DFT results

AlMe2Cl adsorbed on dried amorphous SiO2, with strained, exposed Si and 1.4 free OH per nm², molecular adsorbate, areal density 0.69 nm⁻² | r2SCAN+rVV10 (remark: this method missed its lab check; one small patch, and a learned potential made the glass; counts from the monomer, though the vapour can be largely dimers; the surface is metastable, as it has a lower form; at best metastable, as a reacted form is lower in r2SCAN+rVV10) | electronic adsorption energy ΔE_ads, exothermic negative -1.79 eV
reaction MoHCp(CO)3* + O* → MoH(cyclo[CCHCHCHCH])(CO)3* + OH* on Mo(110) | r2SCAN+rVV10//rev-vdW-DF2 (remark: this method puts whole depositions too far uphill) | reaction energy with each species adsorbed separately 1.07 eV